First-principles data

PdS4Se2Ta2 in C2/m; r2SCAN+rVV10; exfoliation energy 21.4 meV/Å²; energy cost per atom of exfoliating a layer 73 meV per atom; work function of the layer 5.49 eV; monolayer thickness t (top to bottom atomic plane) 3.96 angstrom; interlayer spacing in the crystal 6.08 angstrom